Calculations on a neutral vacant Y site (next to 2 As, 3 Bi and 1 Sb) in Y6As2SbBi3 (P-1, #2) (supercell of 36 atoms) with HSE06 yield an electronic DOS in a window of about ±0.4 eV centered on the Fermi energy of 0.220 states/eV per atom.
With BEEF-vdW, we obtain for Si replacing Ga in AlGa2Ir3 (P4/mmm, #123) (substituted fraction x = 1/8) (remark: doubtful: the average over energy may be far from the value at the Fermi level itself, and can even change the other way) an electronic DOS in a window of about ±0.4 eV centered on the Fermi energy of 0.299 states/eV per atom.
Calculations on RuY2LaCa (P4/mmm, #123) with EV93 yield an electronic DOS in a window of about ±0.4 eV centered on the Fermi energy of 1.080 states/eV per atom.
With LDA, we obtain for SrCa3Zn8 (Cm) an electronic DOS in a window of about ±0.4 eV centered on the Fermi energy of 0.547 states/eV per atom.
With LDA, we obtain for BiSc4TeSe2 (I-4m2, #119) an electronic DOS in a window of about ±0.4 eV centered on the Fermi energy of 0.633 states/eV per atom.
Calculations on Sc3Fe4Ge2Si2 (Immm) with vdW-DF2 (remark: not the ground state) yield an electronic DOS in a window of about ±0.4 eV centered on the Fermi energy of 0.944 states/eV per atom, a spin polarisation in the vicinity of the Fermi level of -34.56 % and a largest local magnetic moment (spin contribution) of 1.595 μ_B.
Calculations on Al replacing Ni (next to 6 Cu and 6 Ni) in Cu2NiCo (P3m1, #156) (with 12.5% aluminum) with r2SCAN yield an electronic DOS in a window of about ±0.4 eV centered on the Fermi energy of 0.570 states/eV per atom, a spin polarisation in the vicinity of the Fermi level of -35.36 %, a total spin magnetic moment of the cell of 16.08 μ_B and a largest local magnetic moment (spin contribution) of 1.838 μ_B.
Calculations on W substituting for Ti in Ti2GaC MAX phase (P63/mmc) (1 in 16) with r2SCAN-L yield an electronic DOS in a window of about ±0.4 eV centered on the Fermi energy of 0.380 states/eV per atom.
Calculations on Zr replacing U in FeUSi (Pnma, #62) (with 25% zirconium) with r2SCAN (remark: doubtful: the cells may be in different spin or electronic states, so their differences needn't come from the stated change) yield an electronic DOS in a window of about ±0.4 eV centered on the Fermi energy of 0.933 states/eV per atom.
Calculations on ε-dititanium nitride (P42/mnm, #136) with PBEsol yield an electronic DOS in a window of about ±0.4 eV centered on the Fermi energy of 0.506 states/eV per atom.
With r2SCAN+SOC, we obtain for a neutral Ca antisite on the Pd site (4-fold site) in Pd3PtCa2Si4 (P-4m2, #115) (supercell of 40 atoms) an electronic DOS in a window of about ±0.4 eV centered on the Fermi energy of 0.399 states/eV per atom.
Calculations on Ni replacing Fe (site 2 of 2) in PdPt5Fe4 (P4/mmm, #123) (with 25% nickel) with LAK yield an electronic DOS in a window of about ±0.4 eV centered on the Fermi energy of 0.719 states/eV per atom, a spin polarisation in the vicinity of the Fermi level of -56.43 %, a total spin magnetic moment of the cell of 12.91 μ_B and a largest local magnetic moment (spin contribution) of 3.372 μ_B.
With vdW-DF3-opt1, we obtain for a neutral vacant Nb site in VNbB (I4/mmm, #139) (supercell of 30 atoms) an electronic DOS in a window of about ±0.4 eV centered on the Fermi energy of 0.525 states/eV per atom.
Calculations on Al replacing Ge in ZrYGe (I4/mmm, #139) (substituted fraction x = 1/10) with GAM yield an electronic DOS in a window of about ±0.4 eV centered on the Fermi energy of 1.058 states/eV per atom.
With LDA, we obtain for SnCu3 (P63/mmc, #194) an electronic DOS in a window of about ±0.4 eV centered on the Fermi energy of 0.259 states/eV per atom.
With HSE06, we obtain for Hf replacing Ti (next to 1 Ru) in RuTaTi4 (C2/m, #12) (substituted fraction x = 1/24) an electronic DOS in a window of about ±0.4 eV centered on the Fermi energy of 0.694 states/eV per atom.
With PBEsol, we obtain for InMg3Co (P4/mmm, #123) an electronic DOS in a window of about ±0.4 eV centered on the Fermi energy of 0.533 states/eV per atom and an ω_max(Γ) of the simulation cell of 396.8 cm^-1.
Calculations on CuMoTi2 (Fm-3m, #225) with N12 yield an electronic DOS in a window of about ±0.4 eV centered on the Fermi energy of 0.848 states/eV per atom.
Calculations on Sc replacing Zr (site 4 of 6) in IrZr10Sb5 (C2, #5) (substituted fraction x = 1/20) with HSE06 yield an electronic DOS in a window of about ±0.4 eV centered on the Fermi energy of 0.572 states/eV per atom.
Calculations on Ge replacing Ga in GaAu2Mn (Fm-3m, #225) (substituted fraction x = 1/8) with AM05 yield an electronic DOS in a window of about ±0.4 eV centered on the Fermi energy of 0.409 states/eV per atom, a spin polarisation in the vicinity of the Fermi level of -21.63 % and a largest local magnetic moment (spin contribution) of 3.852 μ_B.
With PBEsol, we obtain for Zr2Ti2VN5 (R3m) an electronic DOS in a window of about ±0.4 eV centered on the Fermi energy of 0.477 states/eV per atom.
Calculations on a neutral Ga antisite on the Co site in Ga3Co2 (P-3m1, #164) (supercell of 30 atoms) with HSE06 yield an electronic DOS in a window of about ±0.4 eV centered on the Fermi energy of 0.466 states/eV per atom.
Calculations on Zn4Ag8La (C2/m, #12) with r2SCAN+D3(BJ)+SOC yield an electronic DOS in a window of about ±0.4 eV centered on the Fermi energy of 0.393 states/eV per atom.
Calculations on a neutral Sc antisite on the Sb site (site 1 of 3) in Sc4Sb3Se (Pmm2, #25) (supercell of 32 atoms) with HSE06 yield an electronic DOS in a window of about ±0.4 eV centered on the Fermi energy of 0.464 states/eV per atom.
With r2SCAN, we obtain for Ta3B2 (P4/mbm, #127) an electronic DOS in a window of about ±0.4 eV centered on the Fermi energy of 0.262 states/eV per atom.
Calculations on a neutral Ga interstitial in Ga7Ag (Fm-3m, #225) (supercell of 32 atoms) with optPBE-vdW yield an electronic DOS in a window of about ±0.4 eV centered on the Fermi energy of 0.390 states/eV per atom.
Calculations on Au replacing Sn (site 1 of 7) in Sn7CdO8 (P4mm, #99) (substituted fraction x = 1/14) with rVV10 (remark: doubtful: the cells may differ in a second way, such as a distortion that only some of them made, so their differences needn't come from the stated change) yield an electronic DOS in a window of about ±0.4 eV centered on the Fermi energy of 0.116 states/eV per atom.
Calculations on a neutral vacant Al site in AlCoIrMn (F-43m, #216) (supercell of 32 atoms) with HSE06 yield an electronic DOS in a window of about ±0.4 eV centered on the Fermi energy of 0.418 states/eV per atom, a spin polarisation in the vicinity of the Fermi level of -39.91 %, a total spin magnetic moment of the cell of 42.71 μ_B and a largest local magnetic moment (spin contribution) of 3.935 μ_B.
Calculations on AlTi4SiC2 (P-6m2, #187) with WC yield an electronic DOS in a window of about ±0.4 eV centered on the Fermi energy of 0.397 states/eV per atom.
Calculations on Li substituting for Pd (site 3 of 4) in Ti2Pd9Ge (P4/mmm) (1 in 36) with HSE06 yield an electronic DOS in a window of about ±0.4 eV centered on the Fermi energy of 0.232 states/eV per atom.
Calculations on Co replacing Cu in Al6CuAg (Fm-3m, #225) (substituted fraction x = 1/4) with PBEsol yield an electronic DOS in a window of about ±0.4 eV centered on the Fermi energy of 0.406 states/eV per atom.
Calculations on MoSi2-type Ti2Pd (I4/mmm) with N12 yield an electronic DOS in a window of about ±0.4 eV centered on the Fermi energy of 0.875 states/eV per atom.